{"compound": "α-GeTe(112̄0) surface", "system": "10.4 Å thick film", "method": "PW91", "IP [eV]": 4.73}
{"compound": "SiO₂(110) surface", "space_group": "C222₁, orthorhombic", "system": "13.2 Å thick film", "method": "SCAN", "IP [eV]": 6.59, "measured": "SiO2 (amorphous): ionisation energy = 9.4 eV"}
{"compound": "ZrPtSe₄", "space_group": "P2/m, monoclinic", "system": "freestanding sheet, 3L", "method": "DFT-LDA", "remark": "doubtful: the cells may differ in a second way, such as a distortion that only some of them made, so their differences needn't come from the stated change", "IP [eV]": 5.38}
{"compound": "In₂Ga₂AlAs₅(112̄0) surface", "space_group": "R3m, rhombohedral", "system": "8.3 Å thick film", "method": "GGA-PBEsol", "IP [eV]": 5.06}
{"compound": "MgCd₂S₃(100) surface", "space_group": "Pmn2₁, orthorhombic", "system": "6.1 Å thick film", "method": "WC", "IP [eV]": 6.01}
{"compound": "ordered InP₀.₅As₀.₅(001) surface", "space_group": "P2₁3, cubic", "system": "11.1 Å thick film", "method": "TPSS", "IP [eV]": 4.91}
{"compound": "MgScGaO₄(112̄0) surface", "space_group": "R3m, rhombohedral", "system": "6.6 Å thick film", "method": "GGA-PBEsol", "IP [eV]": 5.92}
{"compound": "Sn₂Ge₂S₃Te", "space_group": "Pm, monoclinic", "system": "freestanding sheet, 2L", "method": "DFT-LDA", "remark": "doubtful", "IP [eV]": 4.90}
{"compound": "AgCl(101̄0) surface", "space_group": "P6₃mc, hexagonal", "system": "10.9 Å thick film", "method": "rSCAN", "IP [eV]": 6.72, "measured": "AgCl (Fm-3m): ionisation energy = 6 eV (photoemission threshold)"}
{"compound": "rutile GeO₂(110) surface", "system": "12.5 Å thick film", "method": "AM05", "IP [eV]": 7.72}
{"compound": "LiBC5", "space_group": "Amm2", "system": "(010) surface, 11.5 Å film", "method": "RPBE", "IP [eV]": 5.13}
{"compound": "CdSn₂O₃(100) surface", "space_group": "C2/m, monoclinic", "system": "13.7 Å thick film", "method": "vdW-DF-C09", "IP [eV]": 4.17}
{"compound": "WMoS₂Se₂", "space_group": "Cm, monoclinic", "system": "freestanding sheet, 3L", "method": "r2SCAN+D3(BJ)", "remark": "doubtful", "IP [eV]": 4.01}
{"compound": "HfTiO4", "space_group": "C2/m", "system": "(100) surface, 15.2 Å film", "method": "GGA-PBEsol", "IP [eV]": 6.00}
{"compound": "Sc₂TaNbO₈(001) surface", "space_group": "Immm, orthorhombic", "system": "3.4 Å thick film", "method": "GGA-PBEsol", "IP [eV]": 6.44}
{"compound": "MoS₂", "system": "freestanding sheet", "method": "GGA-PBE", "IP [eV]": 5.94}
{"compound": "ordered Sn₀.₂₅Si₀.₇₅(100) surface", "space_group": "P2/m, monoclinic", "system": "11.4 Å slab, dangling bonds saturated with H", "method": "HSE06@PBE", "IP [eV]": 4.76}
{"compound": "hexagonal-diamond Ge(112̄0) surface", "system": "8.0 Å slab, dangling bonds saturated with H", "method": "PW91", "IP [eV]": 4.69}
{"compound": "In₂GaAs₂Sb(112̄0) surface", "space_group": "P3m1, trigonal", "system": "6.5 Å thick film", "method": "PBE+D4", "IP [eV]": 4.85}
{"compound": "AlN(110) surface", "space_group": "F4̄3m, cubic", "system": "4.7 Å thick film", "method": "HSE", "IP [eV]": 5.99, "measured": "AlN (P63mc): ionisation energy = 9.5 eV (air-exposed epitaxial film, unchanged after sputter and anneal, synchrotron ARUPS)"}
{"compound": "SnGe₂C₃(010) surface", "space_group": "Imm2, orthorhombic", "system": "5.0 Å slab, dangling bonds saturated with H", "method": "HSE06@PBE", "IP [eV]": 4.94}
{"compound": "GaAl₂As₃(100) surface", "space_group": "I4̄m2, tetragonal", "system": "6.0 Å thick film", "method": "HSE", "IP [eV]": 5.68}
{"compound": "GeSe", "system": "freestanding sheet", "method": "HSE06@PBE", "IP [eV]": 4.76}
{"compound": "AsSbI₆", "space_group": "R3, rhombohedral", "system": "freestanding sheet, thickness 1 layer", "method": "PBE+D3(BJ)", "IP [eV]": 5.99}
{"compound": "cotunnite-type BaH₂(001) surface", "system": "15.5 Å thick film", "method": "GGA-PBEsol", "IP [eV]": 3.66}
{"compound": "BiSbSeTe₂", "space_group": "C2/m, monoclinic", "system": "freestanding sheet, thickness 1 layer", "method": "PBEsol+D3(BJ)", "IP [eV]": 5.01}
{"compound": "NaNCO(112̄0) surface", "space_group": "R3m, rhombohedral", "system": "3.5 Å thick film", "method": "DFT-LDA", "IP [eV]": 6.87}
{"compound": "In₂AlP₃(010) surface", "space_group": "Imm2, orthorhombic", "system": "12.2 Å thick film", "method": "PBE+D3(BJ)", "IP [eV]": 5.21}
{"compound": "Ga₂Se₃(0001) surface", "space_group": "P6₁22, hexagonal", "system": "6.4 Å thick film", "method": "GGA-PBEsol", "IP [eV]": 5.72}
{"compound": "Cd₂Zn₃S₄Te(112̄0) surface", "space_group": "R3m, rhombohedral", "system": "6.1 Å thick film", "method": "GGA-PBE", "IP [eV]": 5.61}
{"compound": "ZrTiO4", "space_group": "Pmma", "system": "(100) surface, 5.8 Å film", "method": "GGA-PBE", "IP [eV]": 6.53}
{"compound": "Cd₂ZnTe₃(100) surface", "space_group": "I4̄m2, tetragonal", "system": "4.5 Å thick film", "method": "revPBE+D3(BJ)", "IP [eV]": 5.19}